{"compound": "Cu8 La3 Zn1", "space_group": "P3m1, No. 156", "system": "La_{Cu}^{×} defect (next to 6 Cu and 6 La), supercell size: 36 atoms", "method": "r²SCAN", "density of states within about 0.4 eV of the Fermi level [states/eV per atom]": 0.531}